Computed values

Q: What does AK13 give for Rb2SeI4 (I4/mmm) (lattice fixed to that of K2SeI4)?
A: The mean electronic relative permittivity is 3.692 and the long-wavelength refractive index (mean over directions) is 1.921.

Q: What does optB86b-vdW give for Ta2Co3Cu (R-3m) (+6.75% shear strain between [0001] and [1-100])?
A: The density of states within about 0.2 eV of the Fermi level is 1.086 states/eV per atom.

Task: estimate the r2SCAN+rVV10 result for Ga2Al2As3Sb (C2).
Answer: hole mass (harmonic mean over directions) 0.182 m_e

Q: What does r2SCAN meta-GGA give for ZnPtHfMg (F-43m) (+0.75% (001) biaxial strain)?
A: The volume is 17 Å³ per atom.

Task: estimate the GGA-PBEsol result for WMo3C4 (P-6m2).
Answer: volume 10 Å³ per atom

Task: estimate the GGA-PBEsol result for IrPt3Mo4 (Cmm2).
Answer: formation energy -0.4 eV per atom

Task: estimate the GGA-PBEsol result for Mn2EuP2 (P-3m1).
Answer: lowest optical phonon at the zone centre (negative if imaginary) 140.7 cm⁻¹

Q: What does rev-vdW-DF2 give for Cu2TaW (P-6m2) (remark: doubtful: it includes the strain energy of another functional's geometry)?
A: The formation energy is 0.4 eV per atom.

Task: estimate the HLE16 result for Zn2Cd2Se3Te (Pm) (+4.5% [001]/[010] shear strain).
Answer: calculated band gap 1.8 eV

Task: estimate the GW (G0W0@r2SCAN) result for AlGaN2 (P-4m2) (+1.6% biaxial (001) strain at constant perpendicular cell length) (remark: doubtful: the differences between the cells may be largely numerical noise or rounding).
Answer: calculated smallest direct gap 4.086 eV

Task: estimate the GGA-PBEsol result for Zr3Sr2BaO9 (P4/mmm).
Answer: electron effective mass 0.49 electron masses

Q: What does HSE06 hybrid DFT give for GaMnGe (P4/nmm) (uniaxial [100] strain of -2.4%) (remark: doubtful; without LO-TO splitting)?
A: The highest zone-center phonon is 247 cm⁻¹.

Task: estimate the HSE06 hybrid DFT result for ZnPb4S5 (I4) (lattice fixed to that of Pb4CdS5).
Answer: mean distance to the nearest neighbour 2.631 Å and mean distance from the Zn site to its 5 nearest neighbours 2.558 Å

Q: What does DFT-LDA give for MgBeSe2 (C2)?
A: The volume is 21 Å³ per atom.

Task: estimate the r2SCAN+D3(BJ) result for Pt2BrCl5I2 (Cm) (remark: doubtful).
Answer: static dielectric constant 10

Task: estimate the r2SCAN meta-GGA result for Nb2Ge (P4/nmm).
Answer: calculated band gap 0.0 eV
In experiments on Nb2Ge (phase not stated), the band gap is 0 eV (a metal, no gap).